Simulation summary

At the rev-vdW-DF2 level, dissociation of adsorbed BH2OC(CH3)(CHC(CH3)(O)) into adsorbed BHOC(CH3)(CHC(CH3)(O)) and an adsorbed H atom on the (211) surface of Rh shows a B-H bond length in the transition state (breaking bond) of 1.68 angstrom, a ν‡ (magnitude of the imaginary frequency, fixed slab) of 232 cm⁻¹, a total net Bader charge of the adsorbed species in the TS geometry of -0.35 e and a ΔE_ZPE‡ for the forward reaction of -0.04 eV.
According to ωB97X-D3(BJ), gaseous MoMeF2⁺ (triplet, cation of: difluoro(methyl)molybdenum) has a Mo-C internuclear distance of 2.029 angstrom, a r(Mo-F) (center to ligand) of 1.779 angstrom, a minimum C-Mo-F angle of 109 deg, a largest ∠C–Mo–F of 111 deg and an angle F-Mo-F of 140 deg.
At the DFT (r2SCAN) level, Ir(Ta) in tantalum [Im-3m] shows a defect relaxation volume (216-site supercell) of -5.8 Å3, a minimum interatomic distance between the defect atom and Ta of 2.82 angstrom and a Bader charge on the Ir point-defect atom of -1.98 e.
At the r2SCAN+rVV10 level, wurtzite-structure Al0.75Sc0.25N with 6.25% cation-site occupancy by silicon and 2.08% charge-compensating metal-site vacancies (unstressed single-domain crystal, disorder represented by a single Al32Sc12Si3N48 quasirandom cell) (remark: this method missed its lab check) shows a d33 piezoelectric coefficient of 14.0 pm/V, a d31 piezoelectric coefficient of -4.8 pm/V, a d15 piezoelectric coefficient of -2.8 pm/V and a d33,f (clamped film, along c) of 9.25 pm/V.
According to RPBE on rescaled r2SCAN geometries, a self-supporting film (orientation (110), thickness 0.64 nm) of Ir-Al compound IrAl [Pm-3m] (slab of 3 atomic layers, ordered O adlayer (7.9 atoms/nm²) on the top surface) (remark: not checked against measurements) has an adsorption energy per O atom relative to ½ O2 (negative = bound, no ZPE) of -2.59 eV.
According to DFT (r2SCAN), Rh on Si's site in 4H-SiC [P63mc] (in its lowest form at each charge) (remark: not checked against measurements) has a P_min (q = 0), lowest principal value of the elastic dipole tensor Pij (P > 0 for expansion) of 4.8 eV, a middle principal value of the elastic dipole tensor Pij at q = 0 (positive = expands the crystal) of 4.8 eV and a P1 in the 0 charge state (elastic dipole principal values ordered P1 ≥ P2 ≥ P3, positive for dilatation of the crystal) of 12.8 eV.
According to HSE06 on r2SCAN geometries, an O vacancy (charge +1) in amorphous indium gallium zinc oxide with an atomic ratio of In:Ga:Zn = 2:1:3 (remark: not checked against measurements; a learned potential made the glass; such forms are almost never the stable ones; most sites may ionize in a larger cell; some sites aren't minima in HSE06) has a mean overall electron spin resonance rms line width due to In, Ga and H hyperfine structure across 17 sites of 257.3 mT, a narrowest overall EPR linewidth (standard deviation) from In, Ga and H hyperfine interactions across 17 sites of 39.1 mT, a second-moment width √M2 of the whole EPR spectrum from In, Ga and H hyperfine couplings (highest of 17 sites) of 525.2 mT and a 1σ spread over 17 sites in the rms width of the full EPR spectrum due to In, Ga and H hyperfine splittings of 160.8 mT.
According to DFT (r2SCAN), an O atom (bonded to 1 In and 2 Ga; 2.62 Å from the defect) at an O vacancy holding one H (charge -1; as H on metal; the missing O was bonded to 1 In, 1 Ga and 1 Zn; nearest metals Ga at 1.8 Å, Zn at 2.1 Å, In at 2.3 Å, Zn at 2.9 Å and Zn at 3.2 Å) in amorphous InGaZnO4 with a low mass density of 5.24 g cm⁻³ (remark: not checked against measurements; a learned potential made the glass; it may ionize in a larger cell; metals trap two of the electrons, and in HSE06 such forms are almost never as stable as charge +1; without the cell's charged background, about 0.2 eV higher per unit of positive charge; with the core hole its sign may differ) has a ΔEB(O 1s, initial state) with respect to the pristine-film O average of 0.52 eV and an O 1s binding energy shift without final-state effects, relative to the same atom in the absence of the defect of -0.14 eV.
According to optB88-vdW//rev-vdW-DF2, NO adsorbed on the Mo(321) surface (remark: the same calculation in rev-vdW-DF2 missed its lab check; some starts fell apart, so it may be short-lived) has a binding energy to the surface (negative if bound) of -3.57 eV and a formation energy E_f with respect to gaseous NH3, H2O and H2 of 0.52 eV.
According to r2SCAN + SOC + Boltzmann transport with a constant relaxation time, the Ca-In compound CaIn [Pm-3m] (r2SCAN-relaxed structure) (remark: the same calculation in r2SCAN missed its lab check on Hall coefficients for a constant mean free path; the lattice has imaginary phonons at 295 K in one or more functionals; the mean Hall coefficient's sign depends on the scattering that is assumed) has a weak-field ordinary Hall coefficient at 295 K of -0.173 ×10⁻¹⁰ m³/C.
According to r2SCAN+rVV10, the Cu(100) surface carrying 11.8 adsorbed nitrogen atoms per nm², with no termination before adsorption (cell area 1.01 nm²) (remark: from a provisional projection; the slab may be too thin) has an average N–Cu ICOHP of added N bonded to 5 Cu of -3.16 eV and a ⟨ICOBI⟩(N–Cu), added N, CN_Cu = 5 of 0.38.
At the transition-state theory on CCSD(T)//PBE0-D3(BJ) level, the gas-phase reaction SiH2Me2 → SiHMe + CH4 (remark: not checked against measurements) shows a log10 of the high-pressure-limit rate constant in s⁻¹ at 200 °C of -20.2, a log10 of the high-pressure-limit rate constant in s⁻¹ at 300 °C of -14.2 and a log10 of the high-pressure-limit rate constant in s⁻¹ at 400 °C of -10.0.